{"compound": "amorphous indium gallium zinc oxide with an atomic ratio of In:Ga:Zn = 4:1:1", "system": "Zn atom (neighbours O at 1.91, 2.02, 2.16 and 2.16 Å; H at 1.73 Å; nearest metal In at 2.98 Å; 1.73 Å from the defect) at an O vacancy holding one H (charge -1; as H on metal; the missing O was bonded to 2 In, 1 Ga and 1 Zn; nearest metals Zn at 1.8 Å, In at 1.8 Å, Zn at 2.5 Å, In at 2.7 Å and In at 3.5 Å)", "method": "r2SCAN ΔSCF", "remark": "not checked against measurements; a learned potential made the glass; it may ionize in a larger cell; metals trap two of the electrons, and in HSE06 such forms are almost never as stable as charge +1; without the cell's charged background, about 0.2 eV higher per unit of positive charge", "ΔBE(Zn 2p) relative to the Zn mean in the defect-free film [eV]": 0.01}
{"compound": "gas-phase dissociative ionization e⁻ + GaMe3(PH3) → GaMe3⁺ + PH3 + 2 e⁻", "method": "ωB97M-V//ωB97X-D3(BJ)", "remark": "not checked against measurements", "reaction threshold energy from thermochemistry at 0 K [eV]": 8.83}
{"compound": "wurtzite AlN co-doped with Be (25% of cation sites) and Si (25% of cation sites)", "system": "zero pressure, one Al24Be12Si12N48 SQS", "method": "DFT (r2SCAN)", "remark": "the same calculation in r2SCAN+rVV10 missed its lab check", "ε∞ perpendicular to c": 4.30, "high-frequency dielectric constant parallel to the c axis": 4.46}
{"compound": "HfO2 in the tetragonal P42/nmc phase with 6.25% silicon substitution on the cation sublattice", "system": "-2% biaxial strain relative to the polar phase's (111) plane, lowest-energy orientation for this phase, one Hf30Si2O64 SQS cell", "method": "r2SCAN+rVV10", "remark": "this method missed its lab check; the tetragonal cell is distorted, and is tetragonal only on average", "average low-frequency dielectric constant at constant strain": 25.6, "static εzz at fixed strain, z along the film normal and the fourfold axis at about 55° to z": 22.4, "lowest principal low-frequency permittivity at constant strain, electronic plus ionic": 17.9, "middle principal static relative permittivity at fixed strain": 23.0, "ε_max^S (static, largest principal value)": 35.8}
{"compound": "H-terminated Si(001)-(2×1)", "system": "reaction Si3H8(g) + H* → SiH3* + Si2H6(g) (exchange with a surface group; the molecule's Si atom gives one of its own H atoms to the leaving group, and takes the surface's) at a surface Si atom, 2.36 nm² simulation cell", "method": "ωB97M-V//r2SCAN+rVV10", "remark": "not checked against measurements", "activation barrier relative to the adsorbed state [eV]": 1.90, "TS energy vs. separated reactants [eV]": 1.29, "Eb,rev referenced to the adsorbed products [eV]": 1.93, "energetic span of the reaction path, desorption included (largest rise from any state to a later one) [eV]": 1.90}
{"compound": "the gas-phase dissociative electron attachment e⁻ + SnHI → SnI⁻ + H", "method": "PBE0-D3(BJ)//ωB97X-D3(BJ)", "remark": "not checked against measurements", "reaction threshold energy from thermochemistry at 0 K [eV]": 0.86}
{"compound": "the reaction RhH(CO)* → RhH* + CO* on Rh(111)", "method": "harmonic transition-state theory on r2SCAN+rVV10//rev-vdW-DF2", "remark": "the same calculation in rev-vdW-DF2 missed its lab check on barriers; the slab's lower magnetic state isn't used", "base-10 logarithm of the forward reaction rate constant in s⁻¹ at 200 °C": 9.5, "base-10 logarithm of the forward reaction rate constant in s⁻¹ at 300 °C": 10.2, "base-10 logarithm of the forward reaction rate constant in s⁻¹ at 400 °C": 10.6, "log10 of the reverse reaction rate per site in s⁻¹ at unit coverages and 300 °C": 11.4}
{"compound": "4-layer stack of BN in Ab Bc Cb Bc stacking", "system": "stacking notation starts at the bottom, capitals mark anions", "method": "optB86b-vdW", "remark": "not checked against measurements", "Ev vs. top-surface vacuum level [eV]": -5.864, "energy of the conduction band bottom with the top-side vacuum level set to zero [eV]": -1.740}
{"compound": "hydroxylated m-HfO2 (001) surface, bridging OH density 7.6 nm⁻², following replacement of 0.9 OH nm⁻² by F", "system": "in-plane supercell area: 1.05 nm2", "method": "rev-vdW-DF2//r2SCAN+rVV10", "modification-induced vacuum level shift, measured against the potential deep inside the slab [eV]": 0.15}
{"compound": "the gas-phase ion-pair formation e⁻ + TiOBr2 → TiBr2⁺ + O⁻ + e⁻", "method": "CCSD(T)//ωB97X-D3(BJ)", "remark": "not checked against measurements; some of this molecule's thresholds have a large triples correction", "reaction threshold energy from thermochemistry at 0 K [eV]": 13.43}
{"compound": "Kr–Mo pair (neutral atoms, isolated)", "system": "lowest electronic state found, head-on collision, vs. center-of-mass energy", "method": "scalar-relativistic Hartree-Fock", "remark": "not checked against measurements", "minimum interatomic separation R_min in a collision at 1000 eV [Å]": 0.641, "minimum interatomic separation R_min in a collision at 3000 eV [Å]": 0.461}
{"compound": "InGaZnO4 in a low-density amorphous state at 5.24 g/cm³", "system": "O atom (bonded to 1 In, 2 Ga and 1 Zn; 3.89 Å from the defect) at interstitial H (charge +1; as a hydroxyl; nearest metals Ga at 2.4 Å, Zn at 2.5 Å, In at 2.9 Å, Zn at 2.9 Å and Zn at 3.0 Å)", "method": "LAK on r2SCAN geometries", "remark": "such values missed their lab check; a learned potential made the glass; includes a lasting rearrangement of the glass; the sign means little, as η is near 1", "¹⁷O quadrupolar coupling constant C_Q [MHz]": -2.44}
{"compound": "cubic diamond (C)", "system": "substitutional Cu (Cu_C), defect charge -1, spin moment 2 μB, concentration 1·10²⁰ cm⁻³, neglecting scattering by free electrons and holes", "method": "r2SCAN + T-matrix and Boltzmann transport", "remark": "this method missed its lab check on dopants that give free carriers; leaves out scattering by the defect's spin or reorientation; rough, as its spin state depends on the k-points", "mean phonon-defect scattering rate at 4 THz (mass perturbation only) [ns⁻¹]": 1.0, "mean phonon-defect scattering rate at 6 THz (mass perturbation only) [ns⁻¹]": 8.2, "mean phonon-defect scattering rate at 8 THz (mass perturbation only) [ns⁻¹]": 61, "mean phonon-defect scattering rate at 12 THz (mass perturbation only) [ns⁻¹]": 310, "mean phonon-defect scattering rate at 16 THz (mass perturbation only) [ns⁻¹]": 81, "mean phonon-defect scattering rate at 24 THz (mass perturbation only) [ns⁻¹]": 75}
{"compound": "Pd2Ta", "space_group": "Immm", "method": "TASK", "remark": "not checked against measurements", "G/A (ballistic) across (001) [×10¹⁵ S/m²]": 0.501, "G/A (ballistic) across (100) [×10¹⁵ S/m²]": 0.897, "G/A (ballistic) across (010) [×10¹⁵ S/m²]": 0.882, "G/A (ballistic) across (110) [×10¹⁵ S/m²]": 0.883, "G/A (ballistic) across (101) [×10¹⁵ S/m²]": 0.885, "G/A (ballistic) across (011) [×10¹⁵ S/m²]": 0.832}
{"compound": "Si dangling bond (backed by two Si and one O) with added F near the interface of HfO2/nitrided SiO2 on Si(001)", "system": "depth 0.4 Å in the Si, lower (001) face against SiO2, interface 4", "method": "DFT (r2SCAN)", "remark": "one site in one model; the site was built around H, so may be tight; a lower structure may be missing; not checked against measurements", "F binding energy for a Fermi level at the top of the Si valence band, measured from interstitial F lying 6.5 Å into the Si (positive means bound) [eV]": 3.04, "binding energy with respect to the fluorine interstitial 6.5 Å deep in the silicon (positive when bound) for a Fermi level in the middle of the silicon band gap [eV]": 3.42, "energy gained on trapping F from an interstitial site 6.5 Å deep in the Si with EF at the bottom of the Si conduction band [eV]": 3.53}
{"compound": "the hcp Ru(0001) / L10 TiAl(101) junction", "system": "listed from the bottom up, matched at 4:2 surface cells, strained by up to 2.7%, close-packed rows parallel", "method": "DFT-PBEsol", "remark": "the same calculation in r2SCAN missed its lab check; an idealized interface", "adhesion work of TiAl atop Ru [J m⁻²]": 5.34}
{"compound": "elementary step CC(O)CC(C)O* + * → CC(O)CCO* + C* on Mo(321)", "method": "r2SCAN+rVV10//rev-vdW-DF2", "remark": "not checked against measurements", "reaction energy relative to isolated adsorbed species, without coadsorbate interactions [eV]": -0.09}
{"compound": "the aqueous equilibrium [Sn(H2O)5]²⁺ + NH3 ⇌ [Sn(NH3)(H2O)5]²⁺", "method": "ωB97M-V/SMD//B3LYP-D4 with 12 explicit outer waters plus a DLPNO-CCSD(T) correction found without them", "remark": "the same calculation in ωB97M-V/SMD missed its lab check; the method's mean absolute error on like measurements is 2.3 log units", "log10 of the association constant at 25 °C": 0.3}
{"compound": "Sn_6 on clean MgO(100)", "system": "best structure from the search, no reaction with the substrate", "method": "DFT-PBEsol", "remark": "the same calculation in r2SCAN+rVV10 missed its lab check", "island binding energy per atom with respect to well-separated adatoms (> 0 if bound) [eV]": 1.64, "detachment energy of one atom to an isolated adatom [eV]": 2.21, "E_4 + E_2 − EN (adsorbed clusters, N the total number of atoms) [eV]": 1.79, "E_3 + E_3 − EN (adsorbed clusters, N the total number of atoms) [eV]": 2.78}
{"compound": "SnNi2Hf2", "space_group": "P42/mnm", "system": "structure optimized with r2SCAN", "method": "hybrid DFT (HSE06)", "a-axis ρ₀λ figure of merit in the constant-mean-free-path approximation [×10⁻¹⁶ Ω m²]": 38.0, "ρ₀λ product along c (constant mean free path approximation) [×10⁻¹⁶ Ω m²]": 23.6, "resistivity × mean free path (constant MFP, based on direction-averaged conductivity) [×10⁻¹⁶ Ω m²]": 31.6}
{"compound": "gas-phase reaction TeH(NHMe) → TeH + NHMe", "method": "PBE0-D3(BJ)", "d_reactant(Te-N), leaving ligand [Å]": 2.013, "total Mayer-Wiberg bond order to the leaving ligand": 0.94, "relaxed force constant of the breaking bond [N/m]": 252, "Σq_Bader over the atoms of the leaving ligand, reactant state [e]": -0.41, "electronic dissociation energy to frozen fragments [kJ mol⁻¹]": 224}
{"compound": "ML MoS2", "system": "one impact of a neutral 15 eV Ar atom, incident along the normal, aimed at a point 0.1 Å from the highest atom, which is S, on a line that passes 0.10 Å from S at the top and 1.73 Å from Mo 1.6 Å below the top, slab at 0 K", "method": "r2SCAN molecular dynamics", "remark": "not checked against measurements; one trajectory, not a mean", "number of substrate bonds left broken": 0.00}
{"compound": "vacancy-compensated monoclinic P21/c HfO2 (6.25 cation% Sr, 3.12% of O sites vacant) with the dopants in successively filled adjacent cation layers perpendicular to [010] of the polar phase", "system": "unstrained Hf30Sr2O62 supercell", "method": "DFT (r2SCAN)", "remark": "not checked against measurements", "pseudocubic short-axis length [Å]": 5.121, "bpc (apc ≤ bpc ≤ cpc) [Å]": 5.238, "longest pseudocubic axis [Å]": 5.315}
{"compound": "reaction of the OH⁻ ion with Si(SiH3)(SnH3)(OH)-H (a cluster model of SiGeSn) in water that breaks the Si-H bond", "system": "3 added explicit waters, c(etchant) = 1 mol/L, along the associative path", "method": "LC-ωPBE-D3(BJ)/SMD//B3LYP-D4", "remark": "this method missed its lab check", "largest free energy barrier at 25 °C measured from the reactants or any preceding minimum [kJ mol⁻¹]": 59.8, "log10 of the Eyring rate constant per bond (s⁻¹) at 25 °C and 1 M etchant": 2.3}